Computed values

Compound	Space group	Functional	Result
tetragonal Sn6Ru4Ba	I-42m	r²SCAN+rVV10	¹¹⁹Sn QS 2.37 mm/s
In2BiTe	R-3m	r²SCAN+rVV10	width of the photon-energy interval showing hyperbolic behaviour 0.00 eV; chroma 9; lightness index L* 86; a* (+ red, − green) -6; b* 7; smallest eigenvalue of the plasma frequency tensor 5.97 eV